First-principles data

Q: What does DFT-PBE give for BiVO4 (P3121)?
A: The formation enthalpy is -1.96 eV/atom.